DFT results

1. ZrPtSe₄ (P3̄m1), point defect In_Pt, 1 in 4: PBE+D3(BJ) density of electronic states g(E) within roughly 0.4 eV on either side of the Fermi level 0.308 states/eV per atom
2. NbNiSi (F4̄3m), point defect Hf_Nb, 1 in 8: DFT-PBE (remark: doubtful) density of electronic states g(E) within roughly 0.4 eV on either side of the Fermi level 0.750 states/eV per atom
3. Sb2AsS2 (C2/m), neutral As vacancy, 30-atom cell: optB88-vdW density of electronic states g(E) within roughly 0.4 eV on either side of the Fermi level 0.130 states/eV per atom
4. orthorhombic iron ditelluride, point defect Co_Fe, 12.5% Co: DFT-PBE (remark: doubtful) density of electronic states g(E) within roughly 0.4 eV on either side of the Fermi level 0.387 states/eV per atom
5. SnGeSi (P3m1), point defect Sn_Si⁰ (next to 4 Sn), 24-atom cell: DFT (LDA) density of electronic states g(E) within roughly 0.4 eV on either side of the Fermi level 0.062 states/eV per atom
6. TiRu₂Al (P4/mmm): DFT-PBEsol density of electronic states g(E) within roughly 0.4 eV on either side of the Fermi level 0.549 states/eV per atom
7. Na₉CdAg₁₇ (P6̄2m): rev-vdW-DF2 density of electronic states g(E) within roughly 0.4 eV on either side of the Fermi level 0.264 states/eV per atom
8. auricupride (AuCu₃), point defect Hg_Au, 1 in 8: DFT-PBE density of electronic states g(E) within roughly 0.4 eV on either side of the Fermi level 0.312 states/eV per atom
9. Ti₃HfCN₃ (P4/mmm), point defect F_N (next to 6 Ti), 1 in 12: DFT-PBE density of electronic states g(E) within roughly 0.4 eV on either side of the Fermi level 0.375 states/eV per atom
10. ordered IrIn₁.₂₅Ga₀.₇₅ (P4̄3m), point defect Hᵢ⁰, 48-atom cell: DFT-PBEsol density of electronic states g(E) within roughly 0.4 eV on either side of the Fermi level 0.462 states/eV per atom
11. Au₃Cu₃Sn₂ (Amm2): LDA (VWN) density of electronic states g(E) within roughly 0.4 eV on either side of the Fermi level 0.280 states/eV per atom
12. Ta2WMoP4 (Cm): r²SCAN+rVV10 density of electronic states g(E) within roughly 0.4 eV on either side of the Fermi level 0.393 states/eV per atom